Computed values

Formula  Symmetry  System  Method  Result
NaNi2TeO6  Ama2, orthorhombic  -  r2SCAN+rVV10  volume 12.7 Å³ per atom
Zr8Co9Sb8  F-43m  -  r2SCAN  volume 18.1 Å³ per atom
K2FeO3  Cmcm  double counting: following, kelvin: 600  PBEsol+DMFT at 600 K  magnetic ions' share of the states at the poorer edge of that gap 42 %
T2-MgAl2C2  P-3m1  -  AFQMC on cohesion (with the RPA's size correction)  cohesive energy by AFQMC 4.96 eV per atom; share of the cohesive energy that comes from correlation 34 %
LuAuTe2  P-3m1, trigonal  -  r2SCAN+rVV10  formation energy -0.83 eV per atom
LiCu2NbSe4  I-4, tetragonal  -  HSE06  calculated least direct gap 1.77 eV
CuPt-ordered InGaP2  R3m  -  r2SCAN  density 4.45 g/cm³; energy above competing phases 42 meV/atom; cohesive energy 3.41 eV/atom
L-SbOF  -  -  PBE  formation energy -1.77 eV per atom